[DFT-r2SCAN] orthorhombic Fe2CuGe2 (Pmma): percentage change in lattice constant a for a volume change of 1% = 0.32, per cent change in b-axis length for a unit-cell volume change of 1 per cent = 0.34, percentage change in lattice constant c for a volume change of 1% = 0.34
[r2SCAN+rVV10] Sb2TeSe5 (Cmcm) (remark: has imaginary modes; may be too low, without LO-TO splitting): max. phonon frequency = 224 cm-1